Computed values

HSE06 on r²SCAN geometries run on a-In–Ga–Zn–O with cation ratio In:Ga:Zn = 1:3:6, O atom (bonded to 3 Zn; 3.86 Å from the defect) at interstitial H (charge +1; as a hydroxyl; nearest metals Zn at 2.5 Å, Zn at 2.5 Å, Zn at 2.6 Å, Ga at 3.1 Å and In at 3.6 Å) (remark: such values missed their lab check; a learned potential made the glass; includes a lasting rearrangement of the glass) finished: ¹⁷O QCC (C_Q) = 4.23 MHz
DFT (r2SCAN) run on amorphous InGaZnO4 with a low mass density of 4.75 g cm⁻³, O atom (bonded to 2 In, 1 Ga and 1 Zn; 2.67 Å from the defect) at an O vacancy with one H 4.1 Å away (charge +1; as H on metal; the missing O was bonded to 2 Ga and 1 Zn; the metals nearest to the vacant site are Zn at 2.0 Å, Ga at 2.5 Å, Ga at 3.3 Å, In at 3.6 Å and In at 3.7 Å) (remark: such values missed their lab check; a learned potential made the glass; includes a lasting rearrangement of the glass) finished: ¹⁷O QCC (C_Q) = -3.14 MHz, η (EFG) = 0.27
LAK on r²SCAN geometries run on a-GaZnO (Ga:Zn = 2:1), O atom (neighbours Ga at 1.85 Å (which has 3 O), Ga at 1.92 Å (5 O), Ga at 1.99 Å (5 O); 3.5 Å from the defect) at an O vacancy holding one H (charge -1; as H on metal; the missing O was bonded to 2 Ga and 2 Zn; nearest metals Ga at 1.8 Å, Zn at 2.1 Å, Zn at 2.1 Å, Ga at 2.4 Å and Ga at 3.3 Å) (remark: such values missed their lab check; a learned potential made the glass; metals trap two of the electrons; includes a lasting rearrangement of the glass) finished: ¹⁷O QCC (C_Q) = 3.29 MHz, η (EFG) = 0.60
DFT (r2SCAN) run on a-InZnO (In:Zn = 5:1), O atom (bonded to 4 In; 2.58 Å from the defect) at an O vacancy holding one H (charge +1; as H on metal; the missing O was bonded to 4 In; nearest metals In at 2.0 Å, In at 2.4 Å, In at 2.4 Å, In at 2.9 Å and In at 3.4 Å) (remark: such values missed their lab check; a learned potential made the glass) finished: ¹⁷O QCC (C_Q) = 0.81 MHz, η (EFG) = 0.61
LAK on r²SCAN geometries run on a-In–Ga–Zn–O with cation ratio In:Ga:Zn = 5:1:6, O atom (bonded to 2 In and 2 Zn; 3.01 Å from the defect) at an O vacancy with one H 2.7 Å away (charge -1; as H on metal; the missing O was bonded to 1 In and 3 Zn; the metals nearest to the vacant site are Zn at 1.6 Å, Zn at 1.8 Å, In at 2.0 Å, Zn at 2.2 Å and Zn at 3.1 Å) (remark: such values missed their lab check; a learned potential made the glass; it may ionize in a larger cell; metals trap two of the electrons, and in HSE06 such forms are almost never as stable as charge +1) finished: ¹⁷O QCC (C_Q) = 1.93 MHz
HSE06 on r²SCAN geometries run on a-In–Ga–Zn–O with cation ratio In:Ga:Zn = 2:1:3, O atom (bonded to 1 In and 2 Zn; 3.88 Å from the defect) at an O vacancy (charge 0; the missing O was bonded to 2 In and 1 Zn; nearest metals In at 2.0 Å, Zn at 2.3 Å, In at 2.6 Å, Zn at 2.6 Å and In at 3.0 Å) (remark: such values missed their lab check; a learned potential made the glass; it may ionize in a larger cell; the sign means little, as η is near 1) finished: ¹⁷O QCC (C_Q) = -2.30 MHz
DFT (r2SCAN) run on amorphous In-Zn oxide (In:Zn = 2:1), O atom (bonded to 2 In and 2 Zn; 2.88 Å from the defect) at an O vacancy (charge 0; the missing O was bonded to 3 In; nearest metals In at 1.9 Å, In at 2.0 Å, In at 2.5 Å, Zn at 3.0 Å and Zn at 3.1 Å) (remark: such values missed their lab check; a learned potential made the glass) finished: ¹⁷O QCC (C_Q) = 2.95 MHz, η (EFG) = 0.70
HSE06 on r²SCAN geometries run on a-GaZnO (Ga:Zn = 1:1), O atom (bonded to 2 Ga and 2 Zn at 1.87 to 2.21 Å), no defects, quench #8 (remark: such values missed their lab check; a learned potential made the glass; the sign means little, as η is near 1) finished: ¹⁷O QCC (C_Q) = -2.22 MHz
DFT (r2SCAN) run on a-In–Ga–Zn–O with cation ratio In:Ga:Zn = 1:4:1, O atom (bonded to 2 Ga and 2 Zn; 2.93 Å from the defect) at an O vacancy (charge 0; the missing O was bonded to 1 In, 1 Ga and 2 Zn; nearest metals Zn at 1.7 Å, In at 1.7 Å, Zn at 1.8 Å, Ga at 2.4 Å and Ga at 3.6 Å) (remark: such values missed their lab check; a learned potential made the glass) finished: ¹⁷O QCC (C_Q) = -1.67 MHz, η (EFG) = 0.06
DFT (r2SCAN) run on a-InGaO (In:Ga = 1:2), O atom (bonded to 1 In and 2 Ga at 1.87 to 2.14 Å), no defects, quench #8 (remark: such values missed their lab check; a learned potential made the glass) finished: ¹⁷O QCC (C_Q) = 2.87 MHz, η (EFG) = 0.75
DFT (r2SCAN) run on amorphous In-Ga-Zn oxide (In:Ga:Zn = 1:1:2), O atom (neighbours Ga at 1.93 Å (which has 3 O), Zn at 1.96 Å (4 O), In at 2.13 Å (5 O), Zn at 2.25 Å (5 O); 3.06 Å from the defect) at an O vacancy (charge 0; the missing O was bonded to 2 Ga and 1 Zn; nearest metals Ga at 1.5 Å, Ga at 1.7 Å, Zn at 2.0 Å, Zn at 3.5 Å and Ga at 3.6 Å) (remark: such values missed their lab check; a learned potential made the glass) finished: ¹⁷O QCC (C_Q) = 2.68 MHz, η (EFG) = 0.30
HSE06 on r²SCAN geometries run on a-In–Ga–Zn–O with cation ratio In:Ga:Zn = 1:3:2, O atom (bonded to 1 In, 1 Ga and 2 Zn; 3.55 Å from the defect) at interstitial H (charge -1; as a hydroxyl; nearest metals Ga at 2.4 Å, Zn at 2.5 Å, In at 2.6 Å, Zn at 2.8 Å and Zn at 2.8 Å) (remark: such values missed their lab check; a learned potential made the glass; metals trap two of the electrons, and in HSE06 such forms are almost never as stable as charge +1) finished: ¹⁷O QCC (C_Q) = -2.53 MHz
HSE06 on r²SCAN geometries run on a-InGaO (In:Ga = 2:1), O atom (bonded to 3 In and 1 Ga; 3.99 Å from the defect) at interstitial H (charge -1; as a hydroxyl; nearest metals In at 2.8 Å, In at 2.9 Å, Ga at 2.9 Å, In at 3.0 Å and In at 3.1 Å) (remark: such values missed their lab check; a learned potential made the glass; metals trap two of the electrons, and in HSE06 such forms are almost never as stable as charge +1; includes a lasting rearrangement of the glass) finished: ¹⁷O QCC (C_Q) = 3.35 MHz
LAK on r²SCAN geometries run on a-InZnO (In:Zn = 1:3), O atom (bonded to 1 In and 3 Zn; 2.81 Å from the defect) at interstitial H (charge -1; as H on metal; nearest metals Zn at 1.6 Å, Zn at 1.9 Å, In at 2.2 Å, Zn at 3.0 Å and Zn at 3.1 Å) (remark: such values missed their lab check; a learned potential made the glass; usually not the lowest form at this charge; the sign means little, as η is near 1) finished: ¹⁷O QCC (C_Q) = 1.89 MHz
HSE06 on r²SCAN geometries run on a-InGaO (In:Ga = 1:5), O atom (bonded to 1 In and 2 Ga at 1.84 to 2.33 Å), no defects, quench #3 (remark: such values missed their lab check; a learned potential made the glass) finished: ¹⁷O QCC (C_Q) = 5.58 MHz
DFT (r2SCAN) run on amorphous In2O3, O atom (bonded to 3 In at 2.09 to 2.15 Å), defect-free, quenched sample 5 (remark: such values missed their lab check; a learned potential made the glass) finished: ¹⁷O QCC (C_Q) = 4.55 MHz, η (EFG) = 0.66